SnPbS$_{2}$ in C2/m
functional: DFT (r2SCAN)
remark: without LO-TO splitting
highest-frequency Γ mode without LO–TO splitting: 232 1/cm

ZrAg$_{3}$KSe$_{4}$ in P$\bar{4}$3m, ε_[110] = +0.8%, uniaxial
functional: HISS
remark: without LO-TO splitting
highest-frequency Γ mode without LO–TO splitting: 289 1/cm

Al$_{6}$Ir$_{2}$CoTi$_{3}$ in Cmmm, 15 GPa
functional: DFT-PBEsol
remark: without LO-TO splitting
highest-frequency Γ mode without LO–TO splitting: 418 1/cm

GaIr$_{2}$Ti in I4/mmm
functional: DFT-PBEsol
remark: without LO-TO splitting
highest-frequency Γ mode without LO–TO splitting: 265 1/cm